* YInZn2Si2N6 (space group P1): r2SCAN meta-GGA mixing enthalpy with respect to Cc YZnSiN3 and Cc InZnSiN3 3.073 meV/atom